DFT results

bond scission of adsorbed CH₂CH that gives CH₂* and CH* on Si-terminated C54-type TiSi₂(111) / rev-vdW-DF2 (remark: this method missed its lab check) / Ea from the adsorbed reactant: 1.06 eV
CH₃CHC* dissociation to CH₂CHC* + H* at the (101̄5) surface of ruthenium / r2SCAN+rVV10//rev-vdW-DF2 (remark: the same calculation in rev-vdW-DF2 missed its lab check) / Ea from the adsorbed reactant: 0.08 eV
*CH₃CHCH₂ → *CH₃CHCH + *H on the Al/Co-terminated CoAl(110) facet / RPBE//rev-vdW-DF2 / Ea from the adsorbed reactant: 0.30 eV / transition-state energy referenced to the vapour-phase reactant: -0.14 eV
the reaction SiH2I* → SiHI* + H* on Si-terminated IrSi(011) (axes b < a < c) / optB88-vdW//rev-vdW-DF2 (remark: the same calculation in rev-vdW-DF2 missed its lab check) / Ea from the adsorbed reactant: 0.22 eV
the reaction CH2NC* → CHNC* + H* on Ni-terminated δ-Ni2Si(100) (axes b < a < c) / RPBE//rev-vdW-DF2 / Ea from the adsorbed reactant: 0.90 eV
CHCCH* → CHC* + CH* on W(110) / optB88-vdW//rev-vdW-DF2 (remark: the same calculation in rev-vdW-DF2 missed its lab check) / Ea from the adsorbed reactant: 0.37 eV
elementary step Si₂Cl₆_ad → 2 SiCl₃_ad on Si-terminated Mo₅Si₃(110) / RPBE//rev-vdW-DF2 (remark: the path may rise further; a lower path, on which other bonds change too, may exist; only an estimate, as no saddle converged; the reactant is unbound in this method, so this means little) / Ea from the adsorbed reactant: 1.32 eV
splitting of CHCCHCHC* into CCHCHC* and CH* on Al-terminated γ-TiAl(110) / RPBE//rev-vdW-DF2 / Ea from the adsorbed reactant: 0.50 eV
CH₃NH(ads) → CH₃(ads) + NH(ads) on hexagonal MoSi₂(101̄1) (Si termination) / RPBE//rev-vdW-DF2 / Ea from the adsorbed reactant: 2.33 eV
conversion of the ring species cyclo[C(CH₂CH₃)(SiCl₃)CHCHCHCH]* to cyclo[C(CH₂CH₃)(SiCl₂)CHCHCHCH]* with release of Cl* onto Ni/Si-terminated NiSi(111) / RPBE//rev-vdW-DF2 / Ea from the adsorbed reactant: 1.40 eV / transition-state energy referenced to the vapour-phase reactant: 1.33 eV
conversion of the ring species cyclo[CH(SiCl₂)CHCHCHCH]* to cyclo[CH(SiCl)CHCHCHCH]* with release of Cl* onto Co/Si-terminated CoSi(100) / optB88-vdW//rev-vdW-DF2 (remark: the same calculation in rev-vdW-DF2 missed its lab check) / Ea from the adsorbed reactant: 0.29 eV
Cl atom transfer from adsorbed MoCl₄ to the Si-terminated Mo₃Si(110) surface, leaving MoCl₃* / rev-vdW-DF2 (remark: this method missed its lab check; it probably has a faster way to split) / Ea from the adsorbed reactant: 0.12 eV / transition-state energy referenced to the vapour-phase reactant: -3.16 eV